Computed values

We ran GW (G0W0@r²SCAN) on Na2LiSbS4 [I-4] (I-4 order with 100% unlike pairs) and found that its calculated band gap is 4.03 eV. We ran EAM (force field) on CoPd [Pm-3m] and found that its volume is 13.1 Å³/atom.